Computed values

When a F-for-Se substitution (FSe) in InSbSe (space group Cm, monoclinic) (at (0.89, 0, 0.22), Wyckoff 2a) is calculated with r2SCAN+rVV10 with HSE06 band edges (remark: further charges may be stable), the emission FWHM at 300 K for hole capture in charge state -1 is 0.31 eV.

When a Co-for-Zn substitution (CoZn) in barium zinc niobate (Ba3ZnNb2O9) (space group P-3m1, trigonal) is calculated with r2SCAN with HSE06 band edges (remark: further charges may be stable), the 300 K emission peak width (FWHM) for capture of a CBM electron by the +1 charge state is 0.61 eV.